GaPd8Te2 (P-1) by PET-OMAD-S (machine-learned potential) (remark: without LO-TO splitting) → highest-frequency Γ mode without LO–TO splitting 226 cm⁻¹
AgKF6 (R-3m) by LDA (remark: without LO-TO splitting) → highest-frequency Γ mode without LO–TO splitting 620 cm⁻¹
Fe5Al6 (Immm) by MEAM (force field) (remark: without LO-TO splitting) → highest-frequency Γ mode without LO–TO splitting 443 cm⁻¹
La3Cu2Sn2 (Immm) by PBEsol (remark: without LO-TO splitting) → highest-frequency Γ mode without LO–TO splitting 208 cm⁻¹